Q: What does HSE06//r²SCAN+rVV10 give for (10-10)-oriented β-Si3N4 with HBr adsorbed on its bare surface to an areal density of 2.3 nm⁻² (1.32 nm^2 surface supercell) (remark: a rebuilt layer, which a real surface needn't reach)?
A: The highest occupied energy level in the top half of the slab with respect to vacuum is -6.20 eV and the CBM of the slab's upper half vs. vacuum is -2.36 eV.

Q: What does r²SCAN+rVV10 give for tetragonal SrTiO3(001) (TiO2 termination), clean at the outset, carrying 0.8 adsorbed HF per nm² (1.21 nm^2 surface supercell)?
A: The highest occupied energy level in the top half of the slab with respect to vacuum is -6.16 eV and the CBM of the slab's upper half vs. vacuum is -4.19 eV.

Q: What does HSE06//r²SCAN+rVV10 give for initially bare GaAs(110), after adsorbing 5.9 H per nm² (1.35 nm² cell) (remark: r2SCAN+rVV10 missed its lab check on level shifts)?
A: The highest occupied energy level in the top half of the slab with respect to vacuum is -5.22 eV and the CBM of the slab's upper half vs. vacuum is -3.35 eV.

Task: estimate the HSE06//r²SCAN+rVV10 result for Br adsorbed on clean InP(110), coverage 10.9 nm⁻² (1.47 nm^2 surface supercell) (remark: a rebuilt layer, which a real surface needn't reach; r2SCAN+rVV10 missed its lab check on level shifts).
Answer: highest occupied energy level in the top half of the slab with respect to vacuum -6.64 eV and CBM of the slab's upper half vs. vacuum -4.96 eV

Q: What does HSE06//r²SCAN+rVV10 give for initially bare C-type (bixbyite) Y2O3(111) after HBr adsorption to a surface coverage of 4.6 per square nanometer (1.94 nm^2 surface supercell) (remark: a rebuilt layer, which a real surface needn't reach)?
A: The highest occupied energy level in the top half of the slab with respect to vacuum is -7.58 eV and the CBM of the slab's upper half vs. vacuum is -2.24 eV.

Q: What does r²SCAN+rVV10 give for (0001)-oriented α-phase Al2O3 (initially adsorbate-free) with 2 Br substituted per O removed, at 2.9 O removed per nm² (1.37 nm^2 surface supercell) (remark: a rebuilt layer, which a real surface needn't reach)?
A: The highest occupied energy level in the top half of the slab with respect to vacuum is -6.96 eV and the CBM of the slab's upper half vs. vacuum is -2.77 eV.

Task: estimate the HSE06//r²SCAN+rVV10 result for α-quartz SiO2(10-10) with 7.6 vicinal silanols per nm², after adsorbing 1.5 HF per nm² (1.31 nm^2 surface supercell).
Answer: highest occupied energy level in the top half of the slab with respect to vacuum -9.22 eV and CBM of the slab's upper half vs. vacuum -1.42 eV

Task: estimate the HSE06//r²SCAN+rVV10 result for initially clean rutile SnO2(110) with 0.8 adsorbed HBr molecules per nm² (1.29 nm^2 surface supercell) (remark: sensitive to the slab's thickness).
Answer: highest occupied energy level in the top half of the slab with respect to vacuum -8.43 eV and CBM of the slab's upper half vs. vacuum -6.15 eV

Task: estimate the r²SCAN+rVV10 result for amorphous Si2N2O with 1.7 NH2, 3.4 OH and 3.4 NH per nm², after adsorbing 0.8 HF per nm² (1.18 nm² cell) (remark: a rebuilt layer, which a real surface needn't reach; one patch of a glass that a learned potential made; the starting surface has a lower form).
Answer: highest occupied energy level in the top half of the slab with respect to vacuum -6.06 eV and CBM of the slab's upper half vs. vacuum -1.12 eV

Task: estimate the HSE06//r²SCAN+rVV10 result for initially bare rutile TiO2(110), after replacing 3.5 O per nm² by S (1.15 nm^2 surface supercell) (remark: sensitive to the slab's thickness).
Answer: highest occupied energy level in the top half of the slab with respect to vacuum -7.33 eV and CBM of the slab's upper half vs. vacuum -5.12 eV

Task: estimate the r²SCAN+rVV10 result for GaN(10-10) passivated by one OH on each outermost Ga and one H on each outermost N (0.99 nm^2 surface supercell).
Answer: highest occupied energy level in the top half of the slab with respect to vacuum -6.52 eV and CBM of the slab's upper half vs. vacuum -3.60 eV

Task: estimate the r²SCAN+rVV10 result for the initially clean α-MoO3(010) surface after adsorption of 1.5 HBr molecules per nm² (1.29 nm^2 surface supercell) (remark: the slab may be too thin).
Answer: highest occupied energy level in the top half of the slab with respect to vacuum -7.72 eV and CBM of the slab's upper half vs. vacuum -6.55 eV

Q: What does HSE06//r²SCAN+rVV10 give for 4H-polytype SiC(000-1) with a single H on each top C atom, after it has adsorbed 6.1 HCl per nm² (0.98 nm^2 surface supercell) (remark: a rebuilt layer, which a real surface needn't reach; on the hexagonally stacked one of this polytype's two terraces; r2SCAN+rVV10 missed its lab check on level shifts)?
A: The highest occupied energy level in the top half of the slab with respect to vacuum is -6.14 eV and the CBM of the slab's upper half vs. vacuum is -2.47 eV.

Task: estimate the r²SCAN+rVV10 result for Ge(111), with one Cl on each top Ge atom, after adsorbing 7.2 O per nm² (1.25 nm² cell) (remark: a rebuilt layer, which a real surface needn't reach; this method missed its lab check on level shifts).
Answer: highest occupied energy level in the top half of the slab with respect to vacuum -6.56 eV and CBM of the slab's upper half vs. vacuum -5.00 eV

Q: What does HSE06//r²SCAN+rVV10 give for the reconstructed fluorinated monoclinic HfO2(-111) surface bearing F, after adsorption of 1.5 HF/nm² (1.31 nm^2 surface supercell) (remark: a rebuilt layer, which a real surface needn't reach)?
A: The highest occupied energy level in the top half of the slab with respect to vacuum is -10.64 eV and the CBM of the slab's upper half vs. vacuum is -3.81 eV.

Q: What does r²SCAN+rVV10 give for OH-terminated MgO(111) (initial bridging hydroxyl density 13.1 nm⁻²) with HCl adsorbed at a coverage of 1.1 nm⁻² (0.92 nm^2 surface supercell)?
A: The highest occupied energy level in the top half of the slab with respect to vacuum is -6.17 eV and the CBM of the slab's upper half vs. vacuum is -1.59 eV.